Calculated properties

When Al3SbAs2 (I-4m2) is calculated with r2SCAN+rVV10, the minimum optical phonon frequency ω_min at the Γ point (imaginary modes negative) is 75.09 cm⁻¹.

When AsIMg₂ (R3m) (+3% strain along [11-20], no Poisson relaxation) is calculated with MACE-MPA-0 (machine-learned potential), the minimum optical phonon frequency ω_min at the Γ point (imaginary modes negative) is 47.15 cm⁻¹.

We ran DFT (PBEsol) on Ti3AlC (Pm-3m) and found that its minimum optical phonon frequency ω_min at the Γ point (imaginary modes negative) is 226.7 cm⁻¹.

When rhombohedral MoS₂ ((0001) biaxial strain, ε = -1.5%) is calculated with SevenNet-l3i5+D3(BJ) (machine-learned potential), the minimum optical phonon frequency ω_min at the Γ point (imaginary modes negative) is 249.6 cm⁻¹.

We ran PET-OMat-S (machine-learned potential) on α-quartz-type CO₂ and found that its minimum optical phonon frequency ω_min at the Γ point (imaginary modes negative) is 195.0 cm⁻¹.

When AlGa₂Sb₃ (I-4m2) is calculated with DFT (PBE), the minimum optical phonon frequency ω_min at the Γ point (imaginary modes negative) is 52.98 cm⁻¹.

We ran DFT (PBEsol) on rhombohedral GeTe (pressure: 3 GPa) and found that its minimum optical phonon frequency ω_min at the Γ point (imaginary modes negative) is 71.22 cm⁻¹.

We ran SevenNet-0 (machine-learned potential) on GeO₈Si₂Sn (C2/m) and found that its minimum optical phonon frequency ω_min at the Γ point (imaginary modes negative) is 137.7 cm⁻¹.